* gas-phase addition Mo((CH3)3CN)2Cl2 + NH3 → Mo((CH3)3CNH)((CH3)3CN)(NH2)Cl2: ωB97M-V//ωB97X-D3(BJ) Eckart tunneling factor at the highest transition state (100 °C) 6.4, Eckart tunneling factor at the highest transition state (200 °C) 2.8, Eckart tunneling factor at the highest transition state (300 °C) 2, Eckart tunneling factor at the highest transition state (400 °C) 1.6
* gas-phase silyl group transfer between InCl3 and Si2Cl6 producing In(SiCl3)Cl2 and SiCl4: ωB97M-V//ωB97X-D3(BJ) Eckart tunneling factor at the highest transition state (100 °C) 1, Eckart tunneling factor at the highest transition state (200 °C) 1, Eckart tunneling factor at the highest transition state (300 °C) 1, Eckart tunneling factor at the highest transition state (400 °C) 1
* gas-phase abstraction Ti(N(CH3)2)2Cl2 + O → Ti(CH3NCH2)(N(CH3)2)Cl2 + OH: ωB97M-V//ωB97X-D3(BJ) Eckart tunneling factor at the highest transition state (100 °C) 1, Eckart tunneling factor at the highest transition state (200 °C) 1, Eckart tunneling factor at the highest transition state (300 °C) 1, Eckart tunneling factor at the highest transition state (400 °C) 1
* reaction of W(NH2)F5 with NH3 to form W(NH2)2F4 and HF in the gas phase: ωB97M-V//ωB97X-D3(BJ) (ωB97X-V for some structures) Eckart tunneling factor at the highest transition state (100 °C) 1, Eckart tunneling factor at the highest transition state (200 °C) 1, Eckart tunneling factor at the highest transition state (300 °C) 1, Eckart tunneling factor at the highest transition state (400 °C) 1
* the gas-phase reaction MoH2Cp2 + Si(NH2)(OSiH3)3 → MoH(NH2)Cp2 + SiH(OSiH3)3, second reactant: a molecular model of an amino group on oxide; surface modeled: silicon oxynitride: ωB97M-V//ωB97X-D3(BJ) Eckart tunneling factor at the highest transition state (100 °C) 1, Eckart tunneling factor at the highest transition state (200 °C) 1, Eckart tunneling factor at the highest transition state (300 °C) 1, Eckart tunneling factor at the highest transition state (400 °C) 1
* the gas-phase ligand exchange RhCl3 + BBr3 → RhBrCl2 + BBr2Cl: ωB97M-V//ωB97X-D3(BJ) Eckart tunneling factor at the highest transition state (100 °C) 1, Eckart tunneling factor at the highest transition state (200 °C) 1, Eckart tunneling factor at the highest transition state (300 °C) 1, Eckart tunneling factor at the highest transition state (400 °C) 1
* gas-phase abstraction Sc(Me-amd)Cp2 + OH → Sc(CH3NC(CH2)NCH3)Cp2 + H2O, Me-amd: N,N'-dimethylacetamidinate: ωB97M-V//ωB97X-D3(BJ) Eckart tunneling factor at the highest transition state (100 °C) 1.3, Eckart tunneling factor at the highest transition state (200 °C) 1.2, Eckart tunneling factor at the highest transition state (300 °C) 1.1, Eckart tunneling factor at the highest transition state (400 °C) 1.1
* abstraction RhH(PF3)4(g) + Cl(g) → Rh(PF3)4(g) + HCl(g): ωB97M-V//ωB97X-D3(BJ) Eckart tunneling factor at the highest transition state (100 °C) 1, Eckart tunneling factor at the highest transition state (200 °C) 1, Eckart tunneling factor at the highest transition state (300 °C) 1, Eckart tunneling factor at the highest transition state (400 °C) 1
* metathesis reaction InCl3 + SiH(CH3)3 → InHCl2 + SiCl(CH3)3 in the gas phase: ωB97M-V//ωB97X-D3(BJ) Eckart tunneling factor at the highest transition state (100 °C) 1, Eckart tunneling factor at the highest transition state (200 °C) 1, Eckart tunneling factor at the highest transition state (300 °C) 1, Eckart tunneling factor at the highest transition state (400 °C) 1
* homogeneous gas reaction in which RhH(PF3)3 oxidatively adds SiH4 to afford RhH2(SiH3)(PF3)3: ωB97M-V//ωB97X-D3(BJ) Eckart tunneling factor at the highest transition state (100 °C) 1, Eckart tunneling factor at the highest transition state (200 °C) 1, Eckart tunneling factor at the highest transition state (300 °C) 1, Eckart tunneling factor at the highest transition state (400 °C) 1
* reaction of Sn(CH3)4 with CH3OH to form Sn(CH3O)(CH3)3 and CH4 in the gas phase: ωB97M-V//ωB97X-D3(BJ) Eckart tunneling factor at the highest transition state (100 °C) 3.2, Eckart tunneling factor at the highest transition state (200 °C) 2, Eckart tunneling factor at the highest transition state (300 °C) 1.6, Eckart tunneling factor at the highest transition state (400 °C) 1.4
* the gas-phase addition WO2Cl2 + H2S → WO(OH)(SH)Cl2: ωB97M-V//ωB97X-D3(BJ) Eckart tunneling factor at the highest transition state (100 °C) 6.8, Eckart tunneling factor at the highest transition state (200 °C) 3, Eckart tunneling factor at the highest transition state (300 °C) 2, Eckart tunneling factor at the highest transition state (400 °C) 1.7
* the gas-phase ligand exchange TaCl5 + Ga(CH3)3 → Ta(CH3)Cl4 + Ga(CH3)2Cl: ωB97M-V//ωB97X-D3(BJ) Eckart tunneling factor at the highest transition state (100 °C) 1, Eckart tunneling factor at the highest transition state (200 °C) 1, Eckart tunneling factor at the highest transition state (300 °C) 1, Eckart tunneling factor at the highest transition state (400 °C) 1
* metathesis reaction SiH2I2 + TiCl4 → SiHClI2 + TiHCl3 in the gas phase: ωB97M-V//ωB97X-D3(BJ) Eckart tunneling factor at the highest transition state (100 °C) 1, Eckart tunneling factor at the highest transition state (200 °C) 1, Eckart tunneling factor at the highest transition state (300 °C) 1, Eckart tunneling factor at the highest transition state (400 °C) 1
* homogeneous gas reaction in which RhH(CO)3 oxidatively adds H2S to afford RhH2(SH)(CO)3: ωB97M-V//ωB97X-D3(BJ) Eckart tunneling factor at the highest transition state (100 °C) 1.5, Eckart tunneling factor at the highest transition state (200 °C) 1.3, Eckart tunneling factor at the highest transition state (300 °C) 1.2, Eckart tunneling factor at the highest transition state (400 °C) 1.1
* the gas-phase protolysis Zr(OH)3Cl + H2O → Zr(OH)4 + HCl: ωB97M-V//ωB97X-D3(BJ) Eckart tunneling factor at the highest transition state (100 °C) 1, Eckart tunneling factor at the highest transition state (200 °C) 1, Eckart tunneling factor at the highest transition state (300 °C) 1, Eckart tunneling factor at the highest transition state (400 °C) 1